{"compound": "Ti10Ga6N", "space_group": "P-31m", "method": "r2SCAN", "mean on site force constant (Ti) [N/m]": 146, "mean on site force constant (Ga) [N/m]": 146, "mean on site force constant (N) [N/m]": 167}
{"compound": "calcite-type CrBO3", "method": "r2SCAN+U", "mean on site force constant (Cr) [N/m]": 363, "mean on site force constant (B) [N/m]": 614, "mean on site force constant (O) [N/m]": 370}
{"compound": "CuAl2Cr3Se8", "space_group": "R3m", "method": "r2SCAN", "mean on site force constant (Cu) [N/m]": 67, "mean on site force constant (Al) [N/m]": 133, "mean on site force constant (Cr) [N/m]": 171, "mean on site force constant (Se) [N/m]": 139}
{"compound": "Tl2B12H12", "space_group": "Fm-3", "method": "r2SCAN", "mean on site force constant (Tl) [N/m]": 18, "mean on site force constant (B) [N/m]": 439, "mean on site force constant (H) [N/m]": 147}
{"compound": "2H-LiNbS2", "space_group": "P63/mmc", "method": "r2SCAN", "mean on site force constant (Li) [N/m]": 34, "mean on site force constant (Nb) [N/m]": 323, "mean on site force constant (S) [N/m]": 178}
{"compound": "Ba3SrRu2O9", "space_group": "C2/c", "method": "r2SCAN", "mean on site force constant (Ba) [N/m]": 73, "mean on site force constant (Sr) [N/m]": 182, "mean on site force constant (Ru) [N/m]": 561, "mean on site force constant (O) [N/m]": 171}
{"compound": "FeGeOS", "space_group": "Pca21", "method": "r2SCAN", "mean on site force constant (Fe) [N/m]": 114, "mean on site force constant (Ge) [N/m]": 159, "mean on site force constant (O) [N/m]": 152, "mean on site force constant (S) [N/m]": 117}
{"compound": "B2 ScPt", "space_group": "Pm-3m", "method": "r2SCAN", "mean on site force constant (Sc) [N/m]": 115, "mean on site force constant (Pt) [N/m]": 43}